We ran optB88-vdW//rev-vdW-DF2 on Ru(EtCp)2 adsorbed on Ru(10-15) precovered with 5.9 CO per nm² (simulation cell of 1.69 nm² in the surface plane) (remark: the same calculation in rev-vdW-DF2 missed its lab check on clean surfaces; an adsorbate's ring lies on the surface, and has nearly left its metal) and found that its adsorption energy (negative if bound) is -2.97 eV and its change in adsorption energy from the clean surface (positive if weaker) is -0.12 eV. We ran r²SCAN+rVV10//rev-vdW-DF2 on CH3CH2I adsorbed on F-precovered Mo(110) with 10.7 F atoms per nm² (simulation cell of 1.12 nm² in the surface plane) (remark: the same calculation in rev-vdW-DF2 missed its lab check on clean surfaces; the layer has a lower arrangement that the search missed) and found that its adsorption energy (negative if bound) is -1.12 eV and its change in adsorption energy from the clean surface (positive if weaker) is 0.43 eV. We ran HSE06-D3//r²SCAN+rVV10 on C2H4 adsorbed on hydroxylated m-HfO2(001), 7.6 bridging OH nm⁻² (molecular adsorbate, areal density 0.95 nm⁻²) (remark: not checked against measurements) and found that its adsorption energy (negative if bound) is -0.45 eV. When HCOOH on Ir(111) with 1.9 hfac nm⁻² preadsorbed (1.61 nm² cell, hfac: hexafluoroacetylacetonate) is calculated with optB88-vdW//rev-vdW-DF2 (remark: the same calculation in rev-vdW-DF2 missed its lab check on clean surfaces), the adsorption energy (negative if bound) is -0.85 eV.